Calculated properties

harmonic transition-state theory on optB88-vdW//rev-vdW-DF2 predicts that the reaction RhCp(CO)2* + O* → Rh(CO)2* + cyclo[CH(O)CHCHCHCH]* on Rh(111) (remark: the same calculation in rev-vdW-DF2 missed its lab check on barriers; a ligand is bound by another atom than usual; only an estimate, as no saddle converged) has a log10 of the reverse rate constant in s⁻¹ at 300 °C, per site at unit coverages of -0.3. harmonic transition-state theory on optB88-vdW//rev-vdW-DF2 gives the reaction CH* → C* + H* on Ni-terminated δ-Ni2Si(100) (axes b < a < c) precovered with 13.4 Si per nm² (in-plane cell area 1.05 nm²) (remark: the same calculation in rev-vdW-DF2 missed its lab check on clean surfaces' barriers; the surface itself rearranges) a log10 of the reverse rate constant in s⁻¹ at 300 °C, per site at unit coverages of 1.5. harmonic transition-state theory on RPBE//rev-vdW-DF2 gives CH₃CH₂I(ads) → C₂H₅(ads) + I(ads) on Ru(0001) with 2.9 nm⁻² of preadsorbed trimethylenemethane (1.02 nm² cell, tmm: trimethylenemethane) a log10 of the reverse rate constant in s⁻¹ at 300 °C, per site at unit coverages of -4.9 and a common logarithm of the reaction probability per surface collision from the gas phase at 300 °C, layer blocking not included of -26.8. harmonic transition-state theory on RPBE//rev-vdW-DF2 gives the reaction Ir(MeCp)(cod)* → Ir(cyclo[C(CH2)CHCHCHCH])(cod)* + H* on Ir(111) (cod: 1,5-cyclooctadiene) (remark: an adsorbate's ring lies on the surface, and has nearly left its metal) a log10 of the reverse rate constant in s⁻¹ at 300 °C, per site at unit coverages of -3.7. harmonic transition-state theory on RPBE//rev-vdW-DF2 gives the reaction Hf(N(CH3)2)3(Cp)* → Hf(CH3NCH2)(N(CH3)2)2(Cp)* + H* on Si-terminated HfSi(210) (axes b < c < a) (remark: DFT didn't follow the whole path) a log10 of the reverse rate constant in s⁻¹ at 300 °C, per site at unit coverages of 3.4 and a log10 of the probability of reaction per surface impingement from the gas at 300 °C of -25.9. harmonic transition-state theory on RPBE//rev-vdW-DF2 predicts that CNH* → CN* + H* on Si/Ti-terminated Ti₅Si₃(0001) (remark: the program warned about an electronic state) has a log10 of the reverse rate constant in s⁻¹ at 300 °C, per site at unit coverages of 2.0. harmonic transition-state theory on RPBE//rev-vdW-DF2 gives the reaction MoH2Cp2* + O* → MoH2(Cp)* + cyclo[CH(O)CHCHCHCH]* on Mo(321) (remark: the path's real top is probably higher; only an estimate, as no saddle converged) a log10 of the reverse rate constant in s⁻¹ at 300 °C, per site at unit coverages of -3.4. harmonic transition-state theory on RPBE//rev-vdW-DF2 predicts that the reaction SiH4* → SiH3* + H* on Si-terminated PtSi(011) (axes b < a < c) precovered with 3.8 CH2CHCH2 per nm² (in-plane cell area 1.58 nm²) (remark: the barrier may be too low, as DFT didn't follow the whole path) has a log10 of the reverse rate constant in s⁻¹ at 300 °C, per site at unit coverages of -3.7 and a common logarithm of the reaction probability per surface collision from the gas phase at 300 °C, layer blocking not included of -14.9. harmonic transition-state theory on r2SCAN+rVV10//rev-vdW-DF2 gives the reaction Si2H6* → SiH3SiH2* + H* on Ni/Si-terminated NiSi(010) (axes b < a < c) (remark: the same calculation in rev-vdW-DF2 missed its lab check on barriers; further bonds break past the saddle) a log10 of the reverse rate constant in s⁻¹ at 300 °C, per site at unit coverages of 3.4 and a log10 of the probability of reaction per surface impingement from the gas at 300 °C of 0.0. harmonic transition-state theory on r2SCAN+rVV10//rev-vdW-DF2 predicts that SiH₄_ads + Br_ads → SiH₃_ads + HBr_ads on the Si-terminated tetragonal MoSi₂(112) surface pre-covered by 6.5 bromine atoms per square nanometre (in-plane cell area 1.24 nm²) (remark: the same calculation in rev-vdW-DF2 missed its lab check on clean surfaces' barriers; the surface itself rearranges; the layer rearranges into a higher form than its reference, and a lower one may exist; the layer has a lower arrangement that the search missed) has a log10 of the reverse rate constant in s⁻¹ at 300 °C, per site at unit coverages of 1.7. harmonic transition-state theory on r2SCAN+rVV10//rev-vdW-DF2 gives the reaction H2O* → OH* + H* on Si-terminated IrSi(011) (axes b < a < c) precovered with 5.1 OH per nm² (in-plane cell area 1.57 nm²) (remark: the same calculation in rev-vdW-DF2 missed its lab check on clean surfaces' barriers; the layer rearranges into a higher form than its reference, and a lower one may exist) a log10 of the reverse rate constant in s⁻¹ at 300 °C, per site at unit coverages of 3.5. harmonic transition-state theory on r2SCAN+rVV10//rev-vdW-DF2 predicts that the reaction H2O* + O* → 2 OH* on Ru/Si-terminated CsCl-type RuSi(110) precovered with 14.4 Si per nm² (in-plane cell area 0.97 nm²) (remark: the same calculation in rev-vdW-DF2 missed its lab check on clean surfaces' barriers; the surface itself rearranges; an adsorbed state may be short-lived) has a log10 of the reverse rate constant in s⁻¹ at 300 °C, per site at unit coverages of 5.7.